DFT results

Compound & Symmetry & Method & Result \\
\hline
RbK3Zn4Cl12 & R32 & r²SCAN+rVV10 & nearest neighbours (Zn–Cl) 2.17 Å; nearest neighbours (K–Cl) 3.04 Å; nearest neighbours (Rb–Cl) 3.39 Å \\
BaScHO2 & P3221 & r2SCAN & nearest neighbours (Sc–O) 2.00 Å; nearest neighbours (Sc–H) 2.22 Å; nearest neighbours (Ba–O) 2.78 Å \\
Bi12O20Zn & I23 & r2SCAN & nearest neighbours (Zn–O) 1.99 Å; nearest neighbours (Bi–O) 2.07 Å \\
Ba2MgAu3 & Fmmm & r2SCAN & nearest neighbours (Mg–Au) 2.66 Å; nearest neighbours (Ba–Au) 3.51 Å \\
double perovskite MnO6Sr2U & - & r²SCAN+U & nearest neighbours (U–O) 2.09 Å; nearest neighbours (Mn–O) 2.17 Å; nearest neighbours (Sr–O) 2.51 Å \\
GaRhZr & P-62m & r2SCAN & nearest neighbours (Rh–Ga) 2.58 Å; nearest neighbours (Zr–Rh) 2.78 Å \\
Rh2TeY5 & I4/mcm & r2SCAN & nearest neighbours (Y–Rh) 2.89 Å; nearest neighbours (Y–Te) 3.31 Å \\
LiTl2AgSe4 & I-4 & r²SCAN+rVV10 & nearest neighbours (Li–Se) 2.53 Å; nearest neighbours (Ag–Se) 2.62 Å; nearest neighbours (Tl–Se) 2.67 Å \\
Cl6FeSnTl2 & P-1 & r²SCAN+U+rVV10 & nearest neighbours (Fe–Cl) 2.43 Å; nearest neighbours (Sn–Cl) 2.78 Å; nearest neighbours (Tl–Cl) 3.20 Å \\
AgGeLiS4Sr & I-4 & r2SCAN & nearest neighbours (Ge–S) 2.22 Å; nearest neighbours (Li–S) 2.45 Å; nearest neighbours (Ag–S) 2.59 Å; nearest neighbours (Sr–S) 3.16 Å \\
Se5SiY5 & C2/m & r²SCAN+rVV10 & nearest neighbours (Y–Se) 2.81 Å; nearest neighbours (Y–Si) 2.81 Å \\
Al2Cu3Hf2Ni & P3m1 & r2SCAN & nearest neighbours (Ni–Al) 2.47 Å; nearest neighbours (Cu–Al) 2.49 Å; nearest neighbours (Hf–Ni) 2.59 Å; nearest neighbours (Hf–Cu) 2.63 Å \\
LaMg2Ni2 & C2/m & r2SCAN & nearest neighbours (Ni–Ni) 2.38 Å; nearest neighbours (Mg–Ni) 2.67 Å; nearest neighbours (La–Ni) 2.93 Å \\
ordered CeBr2.5Cl0.5 & Pm & r²SCAN+U & nearest neighbours (Ce–Cl) 2.93 Å; nearest neighbours (Ce–Br) 3.05 Å \\
Sn4SiS6 & Cc & r²SCAN+rVV10 & nearest neighbours (Si–S) 2.09 Å; nearest neighbours (Sn–S) 2.52 Å \\
RhTiZn2 & P21/m & r2SCAN & nearest neighbours (Zn–Zn) 2.51 Å; nearest neighbours (Ti–Rh) 2.57 Å \\
Tl2PuSbTe4 & P2/m & r²SCAN+rVV10 & nearest neighbours (Sb–Te) 3.10 Å; nearest neighbours (Pu–Te) 3.13 Å; nearest neighbours (Tl–Te) 3.40 Å \\
Pu2TeF4 & R-3m & r2SCAN & nearest neighbours (Pu–F) 2.37 Å; nearest neighbours (Pu–Te) 3.31 Å \\
MgHfAgAu & F-43m & r2SCAN & nearest neighbours (Hf–Ag) 2.88 Å; nearest neighbours (Hf–Au) 2.88 Å; nearest neighbours (Mg–Ag) 2.88 Å \\
Rb2TlTaS4 & I-4 & r²SCAN+rVV10 & nearest neighbours (Ta–S) 2.28 Å; nearest neighbours (Tl–S) 3.01 Å; nearest neighbours (Rb–S) 3.19 Å \\
As2K2NaSc & Ibam & r²SCAN+rVV10 & nearest neighbours (Sc–As) 2.67 Å; nearest neighbours (Na–As) 2.97 Å; nearest neighbours (K–As) 3.35 Å \\
Cr2Cs3HO8 & C2/c & r2SCAN & nearest neighbours (O–H) 1.21 Å; nearest neighbours (Cr–O) 1.62 Å; nearest neighbours (Cs–O) 3.05 Å \\
Br6KNaTe & P312 & r²SCAN+rVV10 & nearest neighbours (Te–Br) 2.72 Å; nearest neighbours (Na–Br) 2.91 Å; nearest neighbours (K–Br) 3.23 Å \\
Cs2Y2ZrS6 & C2/m & r²SCAN+rVV10 & nearest neighbours (Zr–S) 2.59 Å; nearest neighbours (Y–S) 2.73 Å; nearest neighbours (Cs–S) 3.44 Å \\
La4SSiTe2 & P2/m & r²SCAN+rVV10 & nearest neighbours (La–Si) 2.99 Å; nearest neighbours (La–S) 3.01 Å; nearest neighbours (La–Te) 3.26 Å \\
N5NpY4 & I4/m & r2SCAN & nearest neighbours (Np–N) 2.40 Å; nearest neighbours (Y–N) 2.43 Å \\
GeNi6Zn2 & P-62m & r2SCAN & nearest neighbours (Ni–Ge) 2.37 Å; nearest neighbours (Ni–Zn) 2.40 Å \\
Rh3Sc2Sn & P-3m1 & r2SCAN & nearest neighbours (Sc–Rh) 2.75 Å; nearest neighbours (Rh–Sn) 2.76 Å \\
F6K2Pu & Immm & r2SCAN & nearest neighbours (Pu–F) 2.20 Å; nearest neighbours (K–F) 2.65 Å \\
Au6MgPt & I4/mmm & r2SCAN & nearest neighbours (Au–Au) 2.85 Å; nearest neighbours (Mg–Pt) 2.85 Å \\
BaPd2S4Sn & C2 & r2SCAN & nearest neighbours (Pd–S) 2.35 Å; nearest neighbours (Sn–S) 2.43 Å; nearest neighbours (Ba–S) 3.22 Å \\
Cs2KNpO5 & Immm & r2SCAN & nearest neighbours (Np–O) 1.95 Å; nearest neighbours (Cs–O) 3.01 Å; nearest neighbours (K–O) 3.14 Å \\